* P21/c HfO<sub>2</sub> co-doped with 6.25% La and 6.25% Y on the cation sublattice, charge-compensated by vacancies on 3.12% of O sites, fully relaxed Hf<sub>28</sub>La<sub>2</sub>Y<sub>2</sub>O<sub>62</sub> supercell, one special quasi-random structure: DFT-LDA (remark: not checked against measurements) shortest pseudocubic lattice parameter 5.091 Å, median of the three pseudocubic lattice parameters 5.180 Å, long-axis lattice parameter of the pseudocubic cell 5.241 Å